First-principles data

Within DFT-HSE06, W on Hf's site next to a vacancy of O in HfZrO4 [Pc] (an ordered alloy) is found to have a metastable E(0/-1) - E_VBM of 4.62 eV, a metastable E_CBM - E(0/-1) of 0.96 eV, a metastable E(-1/-2) - E_VBM of 4.49 eV and a metastable E_CBM - E(-1/-2) of 1.09 eV.
The (100) surface of perovskite SrTaO2N [I4/mcm] (ending in O over SrTaN, from the bulk band edges) was studied in DFT-r2SCAN, where its E_vac − E_VBM equals 4.8 eV.
Within r2SCAN+rVV10, the Ga3AlSb4(210) surface [P-43m, cubic] (top layer half a layer of Ga, then 2 Sb) is found to have a filled surface-state position with respect to the VB maximum of 0.30 eV, a bulk CBM minus lowest unoccupied surface-state energy of 0.18 eV and an azimuthally averaged tensile surface stress of 1.1 N/m.
Within DFT-r2SCAN, the (100) surface of AlV3O9 [C2/c] (ending in half a plane of Al over O, from the bulk band edges) is found to have an E_vac − E_VBM of 8.5 eV.
Within DFT-r2SCAN, Sc5Ti3N8 [R-3m, rhombohedral] is found to have a volume of 11 A^3/atom.
Within DFT-HSE06, tungsten incorporated on the tantalum sublattice in Li2TaNbO6 [R3, rhombohedral] is found to have a full width at half maximum of the emission band at 300 K for hole capture at charge 0 of 0.73 eV.
the YbRhSn(11-21) surface [P-62m, hexagonal] (top layer RhSn, then Yb) was studied in DFT-r2SCAN, where its work function equals 4.0 eV.
Within DFT-HSE06, the Lu2Si2O7(001) surface [P43212, tetragonal] (top layer half a layer of Lu2Si2O2, then O, O, O, O, O, Lu2Si2O2, O, O, O, O, O, Lu2Si2O2, O, O, O, O, O and Lu2Si2O2, from the bulk band edges) is found to have an E_vac − E_VBM of 7.3 eV.
the Sb3O4Cl(110) surface [P2/c, monoclinic] (top layer Sb, then O, from the bulk band edges) was studied in DFT-r2SCAN, where its electron affinity χ equals 2.7 eV.
A (001)-oriented surface of baryte (BaSO4) (top layer O, then O and Ba) was studied in DFT-r2SCAN, where its E_surf equals 0.4 J/m^2.
The (110) surface of PuIn3 [Pm-3m] (ending in half a plane of In over PuIn) was studied in DFT-r2SCAN, where its Δz of surface In (positive away from the slab center) equals -0.14 Å.
Iron incorporated on the zinc sublattice in stannite-type Cu2ZnSiS4 (in the growth limit that most favours this defect) was studied in r2SCAN with HSE06 band edges (remark: further charges may be stable), where its ΔH_f (E_F = E_VBM + E_g/2) equals -0.08 eV.
A self-trapped hole (STH) in SrAu2S2 [I41/amd, tetragonal] was studied in r2SCAN+rVV10 (remark: no self-trapped carrier was found), where its energy gain upon self-trapping equals 0.00 eV.
Within r2SCAN+U, a neutral missing iron atom in MnFeV4O12 [C2, monoclinic] (in the iron-rich limit) is found to have a formation enthalpy of 3.0 eV.
Within DFT-r2SCAN, a (100)-oriented surface of tarapacaite (K2CrO4) (top layer KO, then K) is found to have an E_surf of 0.4 J/m^2.
the Fe7SnN2(101) surface [P4/mmm, tetragonal] (top layer Fe (out of Fe2N), then 2 Fe and, on the other side, top layer FeN (out of Fe2N), then FeSn, Fe2N and 2 Fe) was studied in DFT-r2SCAN, where its average surface energy equals 1.48 J/m^2 and its average isotropic surface stress (positive = tensile) equals 0.5 N/m.
Tellurium-vacancy-assisted migration of tellurium-site phosphorus in zinc-blende ZnTe [F-43m, cubic] (q=-1) was studied in DFT-HSE06, where its migration barrier for 3D percolation equals 2.54 eV and its highest transition state energy for dopant hopping equals 2.54 eV.
the CsCuS4(001) surface [P212121, orthorhombic] (top layer Cs, then S, from the bulk band edges) was studied in r2SCAN+rVV10, where its electron affinity χ equals 1.9 eV.
Within DFT-r2SCAN, the LiInNb3Cl9(001) surface [P-1, triclinic] (top layer Cl, then In and Cl, from the bulk band edges) is found to have an electron affinity χ of 3.9 eV.
Within DFT-r2SCAN, a self-trapped hole (STH) in Cu2BeSiSe4 [I-42m, tetragonal] (remark: no self-trapped carrier was found) is found to have an energy gain upon self-trapping of 0.00 eV.
Within DFT-r2SCAN, the (001) surface of ZrCuGe [Pnma] (ending in Cu over Ge) is found to have an azimuthally averaged tensile surface stress of 1.9 N/m.
Within r2SCAN+rVV10, the (11-20) surface of Ge4TeSe3 [R3m] (ending in half a plane of Ge2Se2 over Ge2TeSe) is found to have a Δz of surface Ge (positive away from the slab center) of -0.08 Å and a Δz of surface Se (positive away from the slab center) of -0.16 Å.
Within r2SCAN with HSE06 band edges, a selenium-on-boron antisite defect in Cs3B6H12Se4Br [P63mc, hexagonal] (6c site (0.23, 0.77, 0.37), in equilibrium with the host's decomposition products) is found to have a formation energy (charge +1, Fermi level at VBM) of -0.04 eV, a formation energy (charge 0, Fermi level at VBM) of 2.01 eV and a formation energy (charge -1, Fermi level at VBM) of 4.40 eV.
Au migration by the interstitial mechanism in In2O3 [Ia-3] (bixbyite, charge +1) was studied in DFT-r2SCAN, where its migration barrier for 3D percolation equals 0.99 eV.